| crystal | system | theory | remark | result |
|---|---|---|---|---|
| a-In–Ga–Zn–O with cation ratio In:Ga:Zn = 1:1:4 | O atom (of a hydroxyl; neighbours Zn at 2.00 Å (which has 4 O), Zn at 2.03 Å (4 O), Zn at 2.08 Å (6 O); H at 1.002 Å; 1.0 Å from the defect) at interstitial H (charge +1; as a hydroxyl; nearest metals Zn at 2.4 Å, Zn at 2.4 Å, Zn at 2.5 Å, Zn at 2.7 Å and Zn at 2.8 Å) | r2SCAN with half a core hole | such values missed their lab check; a learned potential made the glass | O K-edge XANES onset shift (same atom, with defect minus without) 1.85 eV; O K-edge XANES centroid shift (same atom, with defect minus without) 1.65 eV |
| bare Si(100) p(2×2) surface with tilted dimers | Zr atom (bonded to 4 Cl, and to 2 Si of the surface) of intact adsorbed ZrCl4, coverage 0.85 per nm² | r2SCAN ΔSCF on r2SCAN+rVV10 geometries | its lab check passed, but had no case like this; partly dissociated, with a bond stretched by over 18%; its calibration, in a metal, may not carry over; at best metastable, as a reacted form is lower; less sure, as electrons probably drifted into a level that the hole pulls down; less sure for a transition metal in a compound | binding energy E<sub>b</sub> of the zirconium 3d5/2 level with respect to the vacuum level of the surface without adsorbates (calibrated to one measured line) 185.88 eV |